HISS run on Ni2PtF8 [C2/m] (remark: not the ground state) finished: theoretical energy band gap = 5.34 eV